We ran r2SCAN on molybdenum diarsenide (space group #187) (remark: without LO-TO splitting) and found that its top zone-centre optical mode is 315 cm^-1. We ran PBEsol on Cr₄MnCdSe₈ (space group #216) and found that its atomic volume is 21.2 Å3/atom. When Ba5MgS6 (space group C2/m) is calculated with PBEsol, the bulk modulus is 47 GPa. When Ag₄PdCu (space group #12) is calculated with HSE06, the enthalpy of formation is -0.03 eV atom⁻¹. When Pd₆Cd₃MgSi₂ (space group #160) is calculated with r²SCAN+rVV10, the computed energy gap is 0.00 eV. As measured, unstrained SiC (3C, F-43m) has a smallest direct gap of 6.0 eV (298 K). When wurtzite silicon carbide (+2.4% uniaxial strain along [1-100], other dimensions held) is calculated with evGW0@r²SCAN, the computed min. direct gap is 5.036 eV. When WAl (space group P4/nmm) is calculated with r²SCAN+D3(BJ)-ATM, the atomic volume is 15.2 Å3/atom. We ran r²SCAN+D3(BJ) on Cd₃SrS₄ (space group #123) and found that its low-frequency dielectric constant is 68.0.